At the HLE17 level, PbSb2S4 (space group R-3m) shows a computed energy band gap of 1.09 eV. In the lab, PbSb2S4 (zinkenite, F5_6 orthorhombic, Pnma) shows a band gap of 1.13 eV (300 K, photoconductivity spectra). At the SOGGA level, cubic Mg3BeSe4 (space group P-43m) shows a computed energy band gap of 2.58 eV. At the DFT-HSE06 level, cubic LiZrPdAl (space group F-43m) shows a computed energy band gap of 1.09 eV. At the HISS level, rhombohedral Al5N2P3 (space group R3m) (-0.8% strain applied along the [11-20] axis) shows a computed energy band gap of 1.09 eV. At the DFT-r2SCAN level, orthorhombic Sc9Ni2Pd (space group Immm) shows a computed energy band gap of 0.00 eV. According to DFT-HSE06, W8Al3C (space group P422) has a computed energy band gap of 0.00 eV. At the DFT-HSE06 level, CuAl3As2Se2 (space group P-4m2) shows a computed energy band gap of 2.07 eV. At the GW (G₀W₀@PBEsol) level, trigonal InGa5P4As2 (space group P3m1) shows a computed energy band gap of 1.12 eV. According to DFT-HSE06, rhombohedral In5Ga2P5As2 (space group R3m) (under 1 GPa pressure) has a computed energy band gap of 0.97 eV. At the DFT-HSE06 level, monoclinic SrLaAgSe3 (space group C2/m) shows a computed energy band gap of 1.74 eV. At the MVS level, tetragonal MgGa2SiN4 (space group I-42m) ((001) biaxial strain, ε_∥ = +3%, ε_⊥ = 0) shows a computed energy band gap of 3.15 eV. According to optPBE-vdW, monoclinic ordered Ba2Si0.5Ge0.5S2Se2 (space group Pm) (ε = +1.5% along [010], all other strain components zero) has a computed energy band gap of 2.17 eV.